Calculations on the complex formed by a substitutional beryllium impurity at the aluminum site and a substitutional magnesium impurity at the aluminum site (BeAl–MgAl) in AlN (charge -1, spin 1/2, about Cs symmetry, nucleus: Al with 4 N at 1.87 to 1.90 Å, 1.9 Å from the atom with the most spin, mean of 2 alike) with DD-PBE0 on HSE06 geometries (remark: the isotropic part lacks core polarization) yield a ²⁷Al isotropic hyperfine coupling constant of -25.6 MHz and a b(²⁷Al) = (A$_{∥}$ − A$_{iso}$)/2 of 0.81 MHz.